formula  system  method  remark  result
M-phase (P21/c) HfO2 (010) film with 6 layers of metal ions and vacuum on both sides  with 2 HCl taken up on each face per 26 Å² cell  r²SCAN+rVV10  not checked against measurements  average cation Bader charge in cation layer 1 from the surface (averaged over both surfaces) 2.61 e; average cation Bader charge in cation layer 2 from the surface (averaged over both surfaces) 2.65 e; average cation Bader charge in cation layer 3 from the surface (averaged over both surfaces) 2.65 e
freestanding rutile-type GeO2 (P42/mnm) nanosheet with (101) faces and a thickness of 5 cation layers  bare  r²SCAN+rVV10  not checked against measurements  average cation Bader charge in cation layer 1 from the surface (averaged over both surfaces) 2.45 e; average cation Bader charge in cation layer 2 from the surface (averaged over both surfaces) 2.59 e; average cation Bader charge in cation layer 3 from the surface (averaged over both surfaces) 2.59 e
slab model of the orthorhombic Pca21 ZrO2 (010) surface (free-standing, 6 cation layers)  polar axis c, at +3% biaxial strain, bare  r²SCAN+rVV10  not checked against measurements; it may have no barrier to the lower form; only metastable  average cation Bader charge in cation layer 1 from the surface (averaged over both surfaces) 2.58 e; average cation Bader charge in cation layer 2 from the surface (averaged over both surfaces) 2.66 e; average cation Bader charge in cation layer 3 from the surface (averaged over both surfaces) 2.68 e
t-Hf0.5Zr0.5O2 (112) slab in vacuum (P42/nmc, 8 cation layers)  indexed on a 3.6 × 3.6 × 5.2 Å cell, Hf and Zr in alternate planes, with 1 × (O replaced by 2 F) on each face per 37 Å² cell  r²SCAN+rVV10  not checked against measurements; the film left that phase as it relaxed, and what it became depends on the search  average cation Bader charge in cation layer 1 from the surface (averaged over both surfaces) 2.67 e; average cation Bader charge in cation layer 2 from the surface (averaged over both surfaces) 2.67 e; average cation Bader charge in cation layer 3 from the surface (averaged over both surfaces) 2.67 e; average cation Bader charge in cation layer 4 from the surface (averaged over both surfaces) 2.67 e